Task: estimate the HSE result for Cs<sub>2</sub>AgCl<sub>3</sub> (space group Pnma).
Answer: calculated maximum gap around the Fermi energy 4.459 eV and calculated highest occupied to lowest unoccupied eigenvalue gap 4.459 eV

Task: estimate the r²SCAN+D3(BJ)-ATM result for the point defect Cl<sub>Br</sub> (3-fold site) in Rb<sub>2</sub>PoBr<sub>6</sub> (space group I4/m) (1 in 24).
Answer: calculated maximum gap around the Fermi energy 3.112 eV and calculated highest occupied to lowest unoccupied eigenvalue gap 3.112 eV

Task: estimate the r²SCAN+D3(BJ)-ATM result for the neutral point defect Sc<sub>Ga</sub> in Sc<sub>2</sub>Ga<sub>2</sub>GeO<sub>8</sub> (space group C2/m) (26-atom cell).
Answer: calculated maximum gap around the Fermi energy 3.925 eV and calculated highest occupied to lowest unoccupied eigenvalue gap 3.925 eV

Q: What does HSE give for a neutral P vacancy in BaMgPF (space group P4/nmm) (64-atom cell)?
A: The calculated maximum gap around the Fermi energy is 1.683 eV and the max. atomic spin moment m<sub>s</sub> is 0.009 μ_B.